Computed values

Within transition-state theory on r2SCAN+rVV10, a single Ti adatom on unpassivated W-terminated WC(0001) (remark: this method missed its lab check on barriers; only a scale, as the barrier is under 3 kT) is found to have a rate constant k_hop(400 °C) per path, easiest direction of 1.2e+11 s⁻¹.
Within transition-state theory on r2SCAN+rVV10, V/Au(100) (single adatom) (remark: this method missed its lab check on barriers) is found to have a rate constant k_hop(25 °C) per path, easiest direction of 0.012 s⁻¹, a rate constant k_hop(100 °C) per path, easiest direction of 11 s⁻¹, a rate constant k_hop(250 °C) per path, easiest direction of 25000 s⁻¹ and a rate constant k_hop(400 °C) per path, easiest direction of 1.8e+06 s⁻¹.
Within transition-state theory on PBEsol, Na/Mo(100) (single adatom) (remark: the same calculation in r2SCAN+rVV10 missed its lab check on barriers; only a scale, as the barrier is under 3 kT) is found to have a rate constant k_hop(250 °C) per path, easiest direction of 1.4e+11 s⁻¹ and a rate constant k_hop(400 °C) per path, easiest direction of 2.4e+11 s⁻¹.
a single Mn adatom on Ag(111) under 1.5% of biaxial tension was studied in transition-state theory on r2SCAN+rVV10 (remark: not checked against measurements; only a scale, as the barrier is under 3 kT), where its rate constant k_hop(25 °C) per path, easiest direction equals 2.5e+11 s⁻¹, its rate constant k_hop(100 °C) per path, easiest direction equals 3.6e+11 s⁻¹, its rate constant k_hop(250 °C) per path, easiest direction equals 5.6e+11 s⁻¹ and its rate constant k_hop(400 °C) per path, easiest direction equals 7.1e+11 s⁻¹.
Within transition-state theory on PBEsol with r2SCAN+rVV10's prefactor, one platinum atom adsorbed on a 1T-phase HfS2 monolayer (remark: the same calculation in r2SCAN+rVV10 missed its lab check on barriers) is found to have a rate constant k_hop(25 °C) per path, easiest direction of 11 s⁻¹, a rate constant k_hop(100 °C) per path, easiest direction of 2100 s⁻¹, a rate constant k_hop(250 °C) per path, easiest direction of 800000 s⁻¹ and a rate constant k_hop(400 °C) per path, easiest direction of 2.2e+07 s⁻¹.
a single Ta adatom on monolayer WS2 was studied in transition-state theory on rev-vdW-DF2 with r2SCAN+rVV10's prefactor (remark: the same calculation in r2SCAN+rVV10 missed its lab check on barriers; a closer site of lower spin may have been missed; the adatom is metastable, as it's lower once it enters or rearranges the surface), where its rate constant k_hop(25 °C) per path, easiest direction equals 0.84 s⁻¹, its rate constant k_hop(100 °C) per path, easiest direction equals 320 s⁻¹, its rate constant k_hop(250 °C) per path, easiest direction equals 280000 s⁻¹ and its rate constant k_hop(400 °C) per path, easiest direction equals 1.2e+07 s⁻¹.
Within transition-state theory on r2SCAN+rVV10, an isolated W adatom on the bare TaC(100) surface (remark: this method missed its lab check on barriers) is found to have a rate constant k_hop(25 °C) per path, easiest direction of 1.4e+07 s⁻¹, a rate constant k_hop(100 °C) per path, easiest direction of 1.8e+08 s⁻¹, a rate constant k_hop(250 °C) per path, easiest direction of 3.4e+09 s⁻¹ and a rate constant k_hop(400 °C) per path, easiest direction of 1.8e+10 s⁻¹.
an isolated Ni adatom on Ru(0001) under 1.5% biaxial compressive strain was studied in transition-state theory on RPBE with r2SCAN+rVV10's prefactor (remark: not checked against measurements), where its rate constant k_hop(25 °C) per path, easiest direction equals 1.4e+09 s⁻¹, its rate constant k_hop(100 °C) per path, easiest direction equals 6.8e+09 s⁻¹, its rate constant k_hop(250 °C) per path, easiest direction equals 4e+10 s⁻¹ and its rate constant k_hop(400 °C) per path, easiest direction equals 1.1e+11 s⁻¹.
Within transition-state theory on r2SCAN+rVV10 with RPBE's prefactor, a single Ti adatom on Co(0001) under 1.5% of biaxial tension (remark: not checked against measurements) is found to have a rate constant k_hop(25 °C) per path, easiest direction of 1.9e+10 s⁻¹ and a rate constant k_hop(100 °C) per path, easiest direction of 5.2e+10 s⁻¹.
a single antimony adatom on the fluorine-terminated (111) surface of silicon (one fluorine atom per top-layer atom) was studied in transition-state theory on r2SCAN+rVV10 (remark: this method missed its lab check on barriers; the adatom is metastable, as it's lower once it enters or rearranges the surface; an idealized termination; the prefactor is assumed, and may be tenfold off; only a scale, as the barrier is under 3 kT), where its rate constant k_hop(25 °C) per path, easiest direction equals 4e+12 s⁻¹, its rate constant k_hop(100 °C) per path, easiest direction equals 5.5e+12 s⁻¹, its rate constant k_hop(250 °C) per path, easiest direction equals 8.5e+12 s⁻¹ and its rate constant k_hop(400 °C) per path, easiest direction equals 1.2e+13 s⁻¹.
Ni adatom on monolayer WSe2, biaxial tensile strain ε = 3%, single-adatom limit was studied in transition-state theory on HSE06//r2SCAN+rVV10 with r2SCAN+rVV10's prefactor (remark: the same calculation in r2SCAN+rVV10 missed its lab check on barriers; the adatom is metastable, as it's lower once it enters or rearranges the surface), where its rate constant k_hop(25 °C) per path, easiest direction equals 0.0018 s⁻¹, its rate constant k_hop(100 °C) per path, easiest direction equals 2.3 s⁻¹, its rate constant k_hop(250 °C) per path, easiest direction equals 8100 s⁻¹ and its rate constant k_hop(400 °C) per path, easiest direction equals 740000 s⁻¹.
Ag/Al(100) (single adatom) was studied in transition-state theory on r2SCAN+rVV10 (remark: this method missed its lab check on barriers), where its rate constant k_hop(25 °C) per path, easiest direction equals 30 s⁻¹, its rate constant k_hop(100 °C) per path, easiest direction equals 4900 s⁻¹, its rate constant k_hop(250 °C) per path, easiest direction equals 1.6e+06 s⁻¹ and its rate constant k_hop(400 °C) per path, easiest direction equals 4e+07 s⁻¹.
a single Au adatom on Rh(111) under 1.5% of biaxial tension was studied in transition-state theory on PBEsol (remark: not checked against measurements; only a scale, as the barrier is under 3 kT), where its rate constant k_hop(400 °C) per path, easiest direction equals 9.8e+10 s⁻¹.
Within transition-state theory on r2SCAN+rVV10, a single Mg adatom on bare CoSi2(111), ending in a Si-Co-Si trilayer (remark: this method missed its lab check on barriers) is found to have a rate constant k_hop(25 °C) per path, easiest direction of 0.27 s⁻¹, a rate constant k_hop(100 °C) per path, easiest direction of 130 s⁻¹, a rate constant k_hop(250 °C) per path, easiest direction of 160000 s⁻¹ and a rate constant k_hop(400 °C) per path, easiest direction of 8.3e+06 s⁻¹.
Within transition-state theory on r2SCAN+rVV10, a single Mn adatom on graphene under 3% of biaxial tension (remark: this method missed its lab check on barriers) is found to have a rate constant k_hop(25 °C) per path, easiest direction of 1.9e+10 s⁻¹ and a rate constant k_hop(100 °C) per path, easiest direction of 5.2e+10 s⁻¹.
an isolated Co adatom on Cu(100) with 25% Zn in the top layer was studied in transition-state theory on PBEsol with r2SCAN+rVV10's prefactor (remark: not checked against measurements; the added element's arrangement is assumed), where its rate constant k_hop(25 °C) per path, easiest direction equals 0.047 s⁻¹, its rate constant k_hop(100 °C) per path, easiest direction equals 29 s⁻¹, its rate constant k_hop(250 °C) per path, easiest direction equals 44000 s⁻¹ and its rate constant k_hop(400 °C) per path, easiest direction equals 2.6e+06 s⁻¹.
Within transition-state theory on r2SCAN+rVV10, a single Re adatom on clean α-Al2O3(0001) (remark: this method missed its lab check on barriers) is found to have a rate constant k_hop(25 °C) per path, easiest direction of 1.4e+08 s⁻¹, a rate constant k_hop(100 °C) per path, easiest direction of 8.9e+08 s⁻¹, a rate constant k_hop(250 °C) per path, easiest direction of 7.5e+09 s⁻¹ and a rate constant k_hop(400 °C) per path, easiest direction of 2.5e+10 s⁻¹.
Within transition-state theory on rev-vdW-DF2 with r2SCAN+rVV10's prefactor, a single F adatom on monolayer MoTe2 (remark: the same calculation in r2SCAN+rVV10 missed its lab check on barriers; only a scale, as the barrier is under 3 kT) is found to have a rate constant k_hop(250 °C) per path, easiest direction of 5.8e+11 s⁻¹ and a rate constant k_hop(400 °C) per path, easiest direction of 1e+12 s⁻¹.
Sn/Ir(111) (single adatom) was studied in transition-state theory on r2SCAN+rVV10 (remark: this method missed its lab check on barriers), where its rate constant k_hop(25 °C) per path, easiest direction equals 7e+09 s⁻¹, its rate constant k_hop(100 °C) per path, easiest direction equals 2e+10 s⁻¹ and its rate constant k_hop(250 °C) per path, easiest direction equals 6.9e+10 s⁻¹.
Within transition-state theory on RPBE with PBEsol's prefactor, Ti/Pd(111) (single adatom) (remark: the same calculation in r2SCAN+rVV10 missed its lab check on barriers; the program warned about an electronic state; the slab's magnetism may be an artefact) is found to have a rate constant k_hop(25 °C) per path, easiest direction of 2.8e+10 s⁻¹ and a rate constant k_hop(100 °C) per path, easiest direction of 7.7e+10 s⁻¹.
Na/Ni(111) (single adatom) was studied in transition-state theory on r2SCAN+rVV10 (remark: this method missed its lab check on barriers; a barrier under about 0.01 eV isn't resolved; the prefactor is assumed, and may be tenfold off; only a scale, as the barrier is under 3 kT), where its rate constant k_hop(25 °C) per path, easiest direction equals 5.1e+12 s⁻¹, its rate constant k_hop(100 °C) per path, easiest direction equals 6.7e+12 s⁻¹, its rate constant k_hop(250 °C) per path, easiest direction equals 9.8e+12 s⁻¹ and its rate constant k_hop(400 °C) per path, easiest direction equals 1.3e+13 s⁻¹.
Within transition-state theory on r2SCAN+rVV10 with rev-vdW-DF2's prefactor, a single Al adatom on bare cubic TaN(100), distorted (remark: this method missed its lab check on barriers; the slab's magnetism may be an artefact; a soft, vacancy-free slab, unlike the real crystal) is found to have a rate constant k_hop(25 °C) per path, easiest direction of 0.058 s⁻¹, a rate constant k_hop(100 °C) per path, easiest direction of 34 s⁻¹, a rate constant k_hop(250 °C) per path, easiest direction of 50000 s⁻¹ and a rate constant k_hop(400 °C) per path, easiest direction of 2.8e+06 s⁻¹.
Within transition-state theory on rev-vdW-DF2 with r2SCAN+rVV10's prefactor, a single B adatom on monolayer 1T-SnS2 (remark: the same calculation in r2SCAN+rVV10 missed its lab check on barriers) is found to have a rate constant k_hop(25 °C) per path, easiest direction of 2.3e-17 s⁻¹, a rate constant k_hop(100 °C) per path, easiest direction of 2.3e-11 s⁻¹, a rate constant k_hop(250 °C) per path, easiest direction of 0.00017 s⁻¹ and a rate constant k_hop(400 °C) per path, easiest direction of 1.1 s⁻¹.
Within transition-state theory on HSE06//r2SCAN+rVV10 with r2SCAN+rVV10's prefactor, one germanium atom adsorbed on a 1T-phase PtSe2 monolayer (remark: the same calculation in r2SCAN+rVV10 missed its lab check on barriers) is found to have a rate constant k_hop(25 °C) per path, easiest direction of 0.0095 s⁻¹, a rate constant k_hop(100 °C) per path, easiest direction of 8.8 s⁻¹, a rate constant k_hop(250 °C) per path, easiest direction of 21000 s⁻¹ and a rate constant k_hop(400 °C) per path, easiest direction of 1.6e+06 s⁻¹.
Within transition-state theory on PBEsol, a single Cu adatom on a coherently strained Ti bilayer on a substrate of Ta(110) (remark: not checked against measurements; the added element's arrangement is assumed) is found to have a rate constant k_hop(25 °C) per path, easiest direction of 1.3e+08 s⁻¹ and a rate constant k_hop(100 °C) per path, easiest direction of 8.6e+08 s⁻¹.
an isolated Mn adatom on Ti(0001) under 3% biaxial compressive strain was studied in transition-state theory on PBEsol (remark: not checked against measurements; the search for paths was incomplete; the adatom is metastable, as it's lower once it enters or rearranges the surface; probably depends on the cell's size; functionals disagree on its spin; the clean slab's structure differs between functionals; only a scale, as the barrier is under 3 kT), where its rate constant k_hop(400 °C) per path, easiest direction equals 3.5e+11 s⁻¹.
Within transition-state theory on rev-vdW-DF2, an isolated Ti adatom on the bare RuAl(110) surface (remark: the same calculation in r2SCAN+rVV10 missed its lab check on barriers) is found to have a rate constant k_hop(25 °C) per path, easiest direction of 1.3e-07 s⁻¹, a rate constant k_hop(100 °C) per path, easiest direction of 0.0015 s⁻¹, a rate constant k_hop(250 °C) per path, easiest direction of 63 s⁻¹ and a rate constant k_hop(400 °C) per path, easiest direction of 23000 s⁻¹.
a single Zn adatom on Zr(0001) was studied in transition-state theory on r2SCAN+rVV10 with PBEsol's prefactor (remark: this method missed its lab check on barriers; the slab's magnetism may be an artefact), where its rate constant k_hop(25 °C) per path, easiest direction equals 1e+09 s⁻¹, its rate constant k_hop(100 °C) per path, easiest direction equals 4.8e+09 s⁻¹, its rate constant k_hop(250 °C) per path, easiest direction equals 2.8e+10 s⁻¹ and its rate constant k_hop(400 °C) per path, easiest direction equals 7.3e+10 s⁻¹.
an isolated Mn adatom on the bare ZrN(100) surface was studied in transition-state theory on r2SCAN+rVV10 (remark: this method missed its lab check on barriers; the program warned about an electronic state), where its rate constant k_hop(25 °C) per path, easiest direction equals 150 s⁻¹, its rate constant k_hop(100 °C) per path, easiest direction equals 19000 s⁻¹, its rate constant k_hop(250 °C) per path, easiest direction equals 4.8e+06 s⁻¹ and its rate constant k_hop(400 °C) per path, easiest direction equals 1e+08 s⁻¹.
Within transition-state theory on r2SCAN+rVV10, an isolated Zn adatom on the bare AlN(10-10) surface (remark: this method missed its lab check on barriers) is found to have a rate constant k_hop(25 °C) per path, easiest direction of 100000 s⁻¹, a rate constant k_hop(100 °C) per path, easiest direction of 3.7e+06 s⁻¹, a rate constant k_hop(250 °C) per path, easiest direction of 2.2e+08 s⁻¹ and a rate constant k_hop(400 °C) per path, easiest direction of 2.1e+09 s⁻¹.
Y/Pt(100) (single adatom) was studied in transition-state theory on r2SCAN+rVV10 (remark: this method missed its lab check on barriers), where its rate constant k_hop(25 °C) per path, easiest direction equals 0.0025 s⁻¹, its rate constant k_hop(100 °C) per path, easiest direction equals 2.6 s⁻¹, its rate constant k_hop(250 °C) per path, easiest direction equals 7100 s⁻¹ and its rate constant k_hop(400 °C) per path, easiest direction equals 570000 s⁻¹.
an isolated O adatom on the bare GaAs(110) surface was studied in transition-state theory on rev-vdW-DF2 with r2SCAN+rVV10's prefactor (remark: the same calculation in r2SCAN+rVV10 missed its lab check on barriers; the saddle lies beneath the surface), where its rate constant k_hop(25 °C) per path, easiest direction equals 1e-15 s⁻¹, its rate constant k_hop(100 °C) per path, easiest direction equals 4.1e-10 s⁻¹, its rate constant k_hop(250 °C) per path, easiest direction equals 0.0010 s⁻¹ and its rate constant k_hop(400 °C) per path, easiest direction equals 3.7 s⁻¹.